Simulation summary

## Ag1 Ba4 Ni1 O8 (space group Cmmm)
PBEsol results
enthalpy of formation: -1.85 eV per atom

## Bi2RuAlO6 (space group R-3m)
PBEsol results
enthalpy of formation: -1.48 eV per atom

## Mo1 Se1 Te1 (space group Pm)
revTPSS results
remark: doubtful: it includes the strain energy of another functional's geometry
enthalpy of formation: -0.41 eV per atom

## Nb4 Ni3 Rh1 (space group Pmmm)
SCAN+rVV10 results
remark: doubtful: it includes the strain energy of another functional's geometry
enthalpy of formation: -0.24 eV per atom

## Fr4 Hg1 P2 (space group R-3m)
HSE06 results
enthalpy of formation: -0.32 eV per atom

## Al1 Cd3 Pt4 (space group I4/mmm)
SevenNet-0 (machine-learned potential) results
enthalpy of formation: -0.47 eV per atom

## IrAu7 (space group Fm-3m)
MACE-MPA-0 (machine-learned potential) results
enthalpy of formation: 0.16 eV per atom

## Be4MgTe5 (space group I-4m2)
PBEsol results
enthalpy of formation: -0.41 eV per atom

## Mg1 Se4 W1 (space group P2/c)
PBEsol results
enthalpy of formation: -0.42 eV per atom

## Ba4 Ga3 Pb1 (space group Pmm2)
WC results
remark: doubtful: it includes the strain energy of another functional's geometry
enthalpy of formation: -0.51 eV per atom

## K2 O6 Ta1 Zr1 (space group Fm-3m)
LDA results
enthalpy of formation: -2.90 eV per atom

## Hf1 S2 Se2 Ta1 (space group P-3m1)
r2SCAN+rVV10 results
enthalpy of formation: -1.39 eV per atom

## MoPt2Se5Te (space group P3m1)
HSE06 results
remark: doubtful: it includes the strain energy of another functional's geometry
enthalpy of formation: -0.33 eV per atom

## F1 I2 La1 (space group R3m)
SCAN+rVV10 results
enthalpy of formation: -2.90 eV per atom

## Ba2ScTaO6 (space group P4/mmm)
LDA results
remark: doubtful: it includes the strain energy of another functional's geometry
enthalpy of formation: -3.51 eV per atom

## Nb1 Ti5 (space group Amm2)
rSCAN results
remark: doubtful: it includes the strain energy of another functional's geometry
enthalpy of formation: 0.05 eV per atom

## Cu1 In1 Se1 (space group R-3m)
r2SCAN results
enthalpy of formation: -0.02 eV per atom

## C2 Ga1 W3 (space group P6_3/mmc)
LDA results
remark: doubtful: it includes the strain energy of another functional's geometry
enthalpy of formation: 0.08 eV per atom

## As1 Bi1 Cd2 Rb2 (space group P4mm)
PBEsol results
enthalpy of formation: -0.34 eV per atom

## K2InSbI6 (space group R3)
rSCAN results
remark: doubtful: it includes the strain energy of another functional's geometry
enthalpy of formation: -1.05 eV per atom

## Hg2Cd3S4Se (space group I-4m2)
r2SCAN results
enthalpy of formation: -0.54 eV per atom

## Hg2 Se1 Te3 Zn2 (space group P-4m2)
MACE-MPA-0 (machine-learned potential) results
enthalpy of formation: -0.36 eV per atom

## C6H5FN2O2 (space group P2_1/c)
rVV10 results
enthalpy of formation: -0.25 eV per atom

## La1 Rh1 Zn1 (space group P-62m)
optB88-vdW results
remark: doubtful: it includes the strain energy of another functional's geometry
enthalpy of formation: -0.71 eV per atom